First-principles data

Formula & System & Functional & Remark & (-1/-2) charge transition level above the VBM of amorphous InGaZnO$_4$ [eV] & Energy from the -1/-2 transition level up to the amorphous InGaZnO$_4$ CBM [eV] & (-1/-2) charge transition level above the VBM of amorphous SiO$_2$ [eV] & Energy from the -1/-2 transition level up to the amorphous SiO$_2$ CBM [eV] \\
\hline
interstitial O near the interface of amorphous SiO2 on amorphous InGaZnO4 & 6.2 Å into the amorphous InGaZnO4 from interface 2, bonded to 1 In + 1 O + 1 Zn at charge +2, bonded to 2 Ga + 1 In + 1 Zn at charge -2 & HSE06 & one site in one model; a metastable level; includes a wider rearrangement of the stack; not converged with the cell's size; its depth differs with its charge; this method missed its lab check & 1.44 & 1.18 & 2.62 & 4.85 \\